Q: What does r2SCAN+rVV10//rev-vdW-DF2 give for SiN(CH3)2 adsorbed on Si-terminated C54-TiSi2(111) (remark: the same calculation in rev-vdW-DF2 missed its lab check)?
A: The E_f (vs. CH4(g), NH3(g), SiH4(g), H2(g)) is 1.50 eV.

Q: What does transition-state theory on optB88-vdW//r2SCAN+rVV10 give for diethylzinc adsorbed on a full inhibitor layer of aniline (bound by aniline → C6H6N* + ½ H2; 2.6 per nm²) on bare Mo(110) (1.54 nm² cell) (remark: not checked against measurements; its electronic state is in doubt; with estimated vibrations)?
A: The kB T² d ln k_des/dT for molecular desorption at 250 °C is 0.58 eV, the log10 of the molecular desorption rate constant in s⁻¹ at 150 °C is 10.0, the log10 of the molecular desorption rate constant in s⁻¹ at 250 °C is 11.4 and the log10 of the molecular desorption rate constant in s⁻¹ at 350 °C is 12.2.